crystal  case  functional  remark  electron potential energy in vacuum outside the positive polar surface minus that outside the negative one [eV]
unsupported (011) nanosheet comprising 8 cationic layers of orthorhombic Pca21-HfO2  polar axis c, with 1 × (OH⁻ added on the positive face and H⁺ added on the negative face) per 37 Å² cell  PBEsol on r²SCAN+rVV10 geometries  not checked against measurements; sensitive to the arrangement of H  1.17
a free-standing (001) film of 6 cation layers cut from polar orthorhombic (Pca21) Hf0.5Zr0.5O2  polar axis c, Hf and Zr in alternate planes, with 3 H2O taken up on each face per 26 Å² cell, faces named by its polarization as cut  PBEsol on r²SCAN+rVV10 geometries  not checked against measurements; the film left that phase as it relaxed, and what it became depends on the search; some molecules are loosely bound and turn easily; sensitive to the arrangement of H  0.29
unsupported (011) nanosheet comprising 12 cationic layers of orthorhombic Pca21-ZrO2  polar axis c, with 1 × (OH⁻ added on the positive face and H⁺ added on the negative face) per 38 Å² cell  r²SCAN+rVV10  not checked against measurements; sensitive to the arrangement of H  1.25